Calculated properties

* CaLa2Ga4As4O2 in P-3m1, temperature: 300: Boltzmann equation in r2SCAN orientation-averaged phonon thermal conductivity at 300 K from r²SCAN Boltzmann transport calculations 7.21 W/(m K), smallest principal value of the lattice thermal conductivity tensor at 300 K calculated with the r²SCAN functional 4.60 W/(m K), κ_L,max/κ_L,min (r2SCAN, 300 K) 1.8, average frequency-normalised phonon broadening at 300 K at the r2SCAN level 1.2 %, relative coherence contribution to the lattice thermal conductivity at 300 K (BTE, r2SCAN) 2.58 %
* BeGaNS in P3m1, temperature: 300, grain: 20: Boltzmann equation in r2SCAN orientation-averaged phonon thermal conductivity at 300 K from r²SCAN Boltzmann transport calculations 74.00 W/(m K), minimum principal component of κ_ph(300 K) from the BTE at the r²SCAN level 32.68 W/(m K), lattice thermal conductivity anisotropy ratio κ_max/κ_min at 300 K (BTE, r2SCAN) 2.90, mean phonon Γ/ω at 300 K (r2SCAN BTE) 0.34 %, relative coherence contribution to the lattice thermal conductivity at 300 K (BTE, r2SCAN) 0.24 %, average lattice thermal conductivity at 300 K for a grain size of 20 nm (r2SCAN) 12.19 W/(m K)
* Au2SbAsTe2 in Cc, temperature: 300: Boltzmann equation in r2SCAN+rVV10 orientation-averaged phonon thermal conductivity at 300 K from r²SCAN Boltzmann transport calculations 2.59 W/(m K), minimum principal component of κ_ph(300 K) from the BTE at the r²SCAN level 1.49 W/(m K), lattice thermal conductivity anisotropy ratio κ_max/κ_min at 300 K (BTE, r2SCAN) 2.29, mean phonon Γ/ω at 300 K (r2SCAN BTE) 1.10 %, relative coherence contribution to the lattice thermal conductivity at 300 K (BTE, r2SCAN) 2.00 %
* Zr2Ni2InBi in I-42d, temperature: 300: Boltzmann equation in r2SCAN+rVV10 orientation-averaged phonon thermal conductivity at 300 K from r²SCAN Boltzmann transport calculations 10.47 W/(m K), minimum principal component of κ_ph(300 K) from the BTE at the r²SCAN level 9.02 W/(m K), lattice thermal conductivity anisotropy ratio κ_max/κ_min at 300 K (BTE, r2SCAN) 1.24, mean phonon Γ/ω at 300 K (r2SCAN BTE) 0.60 %, relative coherence contribution to the lattice thermal conductivity at 300 K (BTE, r2SCAN) 2.00 %